Computed values

Calculations on atomic N adsorbed on GaN(0001), with three Cl for every four top Ga atoms (coverage 0.95 per nm², reacted: NCl (with Cl from the surface, on Ga)) with ωB97M-V//r2SCAN+rVV10 (remark: not checked against measurements; the slab has an unscreened polarization field; other products may be lower) yield an energy of reactive adsorption from the gas phase, negative for exothermic adsorption of -1.59 eV.

With RPBE, we obtain for adsorbed AsH₃ on bare Pd(111) (coverage 0.95 per nm², reacted: split into As (on Pd) and 3 × H (on Pd), 3 As-H bonds opened) (remark: the same calculation in r2SCAN+rVV10 missed its lab check; other products may be lower) an energy of reactive adsorption from the gas phase, negative for exothermic adsorption of -3.14 eV.